Computed values

a shorted capacitor of tetragonal (P4mm) KNbO3 (001) between LaO-ended LaNiO3(001) electrodes, 17 cation planes thick, ending in NbO2, cubic perovskite LaNiO3 strained to fit the film, abrupt single-domain model | RPBE on r2SCAN+rVV10 geometries (remark: the same calculation in r2SCAN+rVV10 missed its lab check; sensitive to the k-mesh; carriers spilled into the film in r2SCAN+rVV10, so barriers and fields reflect a pinned band edge, not the interface; rough, as the potential in the film isn't linear; includes any change in the interface's bonding) | electron barrier change ΔΦ<sub>n</sub> upon polarization switching (away from the electrode minus toward it): 0.04 eV
zero-bias junction of w-AlN(0001) with Co-terminated CoAl(001) on both sides, 8-cation-plane slab, CoAl in the CsCl structure epitaxially strained to the slab, atomically abrupt contacts, no domain walls | PBEsol on r2SCAN+rVV10 geometries (remark: the same calculation in r2SCAN+rVV10 missed its lab check; includes any change in the interface's bonding) | electron barrier change ΔΦ<sub>n</sub> upon polarization switching (away from the electrode minus toward it): 0.52 eV
a shorted capacitor of tetragonal (P4mm) PbTiO3 (001) between RuO2-ended SrRuO3(001) electrodes, 17 cation planes thick, ending in PbO, at -3% biaxial strain, cubic perovskite SrRuO3 strained to fit the film, abrupt single-domain model | TASK on r2SCAN+rVV10 geometries (remark: the same calculation in r2SCAN+rVV10 missed its lab check; sensitive to spin; carriers spilled into the film in r2SCAN+rVV10, so barriers and fields reflect a pinned band edge, not the interface; includes any change in the interface's bonding) | electron barrier change ΔΦ<sub>n</sub> upon polarization switching (away from the electrode minus toward it): 2.34 eV
MFM capacitor of tetragonal (P4mm) PbTiO<sub>3</sub> (001) with its Ir-terminated IrAl(001) top and bottom electrodes shorted, film: 17 cation layers, termination: TiO<sub>2</sub>, electrodes: IrAl (CsCl prototype) strained to the film, model: abrupt single-domain | LDA on r2SCAN+rVV10 geometries (remark: the same calculation in r2SCAN+rVV10 missed its lab check; the electrode is strained by up to 8.3%; carriers spilled into the film in r2SCAN+rVV10, so barriers and fields reflect a pinned band edge, not the interface; includes any change in the interface's bonding) | electron barrier change ΔΦ<sub>n</sub> upon polarization switching (away from the electrode minus toward it): 0.74 eV
(001)-oriented polar orthorhombic Hf<sub>0.5</sub>Zr<sub>0.5</sub>O<sub>2</sub> (space group Pca2_1) between short-circuited (111)-oriented rhodium electrodes, ferroelectric: ordered alloy, 8 cation layers, single domain, electrodes: FCC Rh strained to the ferroelectric, interfaces: abrupt, polarization reference: cubic fluorite | r2SCAN+rVV10 (remark: this method missed its lab check; the electrode is strained by up to 5.4%; includes any change in the interface's bonding) | electron barrier change ΔΦ<sub>n</sub> upon polarization switching (away from the electrode minus toward it): -0.25 eV | electron barrier change ΔΦ<sub>n</sub> upon switching, scaled to the thick-film limit (polarization away from the electrode minus toward it): -0.23 eV | effective screening length of the metal–ferroelectric interface: -0.019 Å
(001)-oriented polar orthorhombic Hf<sub>0.5</sub>Zr<sub>0.5</sub>O<sub>2</sub> (space group Pca2_1) between short-circuited (110)-oriented tungsten electrodes, 8 cation layers thick, ordered alloy, bcc W strained to match the film, abrupt interfaces, single domain, polarization referenced to cubic fluorite | TASK on r2SCAN+rVV10 geometries (remark: the same calculation in r2SCAN+rVV10 missed its lab check; includes any change in the interface's bonding) | electron barrier change ΔΦ<sub>n</sub> upon polarization switching (away from the electrode minus toward it): -0.31 eV
tetragonal-phase (P4mm) KNbO<sub>3</sub>(001) with SrO-terminated SrIrO<sub>3</sub>(001) top and bottom contacts shorted together, ferroelectric thickness 17 cation layers, NbO<sub>2</sub> terminal planes, cubic perovskite SrIrO<sub>3</sub> contacts strained to match the film, ideally abrupt interfaces, one domain | TASK on r2SCAN+rVV10 geometries (remark: the same calculation in r2SCAN+rVV10 missed its lab check; sensitive to the k-mesh; carriers spilled into the film in r2SCAN+rVV10, so barriers and fields reflect a pinned band edge, not the interface; includes any change in the interface's bonding) | electron barrier change ΔΦ<sub>n</sub> upon polarization switching (away from the electrode minus toward it): 0.74 eV
polar orthorhombic ZrO<sub>2</sub>(111) thin film (space group Pca2_1) with vanadium-terminated VN(111) top and bottom electrodes shorted together, abrupt monodomain MFM stack, ferroelectric of 6 cation layers, rs-VN strained to its lattice, P with respect to cubic fluorite | LDA on r2SCAN+rVV10 geometries (remark: the same calculation in r2SCAN+rVV10 missed its lab check; the electrode is strained by up to 6.5%; an electrode reconstructed; includes any change in the interface's bonding) | electron barrier change ΔΦ<sub>n</sub> upon polarization switching (away from the electrode minus toward it): -0.25 eV
RhAl(110)/FE-ZrO<sub>2</sub>(001) (Pca2_1)/RhAl(110) junction at zero bias (short circuit), single-domain film of 8 cation layers, sharp interfaces, RhAl (CsCl structure) strained to the film lattice, P relative to cubic fluorite | TASK on r2SCAN+rVV10 geometries (remark: the same calculation in r2SCAN+rVV10 missed its lab check; includes any change in the interface's bonding) | electron barrier change ΔΦ<sub>n</sub> upon polarization switching (away from the electrode minus toward it): -0.29 eV
Pt(111)/w-Al<sub>0.67</sub>Sc<sub>0.33</sub>N(0001)/Pt(111) capacitor in short circuit, 8 cation planes thick, ordered alloy with zigzag chains of the rarer cation, fcc Pt strained to fit the film, abrupt single-domain model, with Al in place of all the outermost cations at its top interface, at the bottom electrode | PBEsol with a finer k-mesh on r2SCAN+rVV10 geometries (remark: the same calculation in r2SCAN+rVV10 missed its lab check; includes any change in the interface's bonding) | electron barrier change ΔΦ<sub>n</sub> upon polarization switching (away from the electrode minus toward it): -0.41 eV
T-phase (P4mm) PbTiO<sub>3</sub> (001) layer between two grounded Pd (001) contacts, 16 cation planes thick, ending in TiO2 below and PbO above, fcc Pd strained to fit the film, abrupt single-domain model, at the bottom electrode | spin-polarized r2SCAN+rVV10 on geometries relaxed without spin (remark: the same calculation in r2SCAN+rVV10 missed its lab check; carriers spilled into the film in r2SCAN+rVV10, so barriers and fields reflect a pinned band edge, not the interface; includes any change in the interface's bonding) | electron barrier change ΔΦ<sub>n</sub> upon polarization switching (away from the electrode minus toward it): 1.25 eV
short-circuited capacitor of tetragonal P4mm PbZr<sub>0.5</sub>Ti<sub>0.5</sub>O<sub>3</sub>(001) with O-terminated RuO<sub>2</sub>(101) electrodes, 11 cation planes thick, ending in PbO, ordered alloy, rutile RuO2 strained to fit the film, single domain | r2SCAN+rVV10 (remark: this method missed its lab check; the electrode is strained by up to 5.5%; an interface reacted; includes any change in the interface's bonding) | electron barrier change ΔΦ<sub>n</sub> upon polarization switching (away from the electrode minus toward it): 0.86 eV | electron barrier change ΔΦ<sub>n</sub> upon switching, scaled to the thick-film limit (polarization away from the electrode minus toward it): 1.01 eV | effective screening length of the metal–ferroelectric interface: 0.053 Å